Simulation summary

La3Bi (space group Pm-3m, no. 221) / r2SCAN meta-GGA / calculated energy band gap 0.00 eV
KSnBr3 (space group P2_1/m, no. 11) / HSE06 hybrid DFT / calculated energy band gap 3.43 eV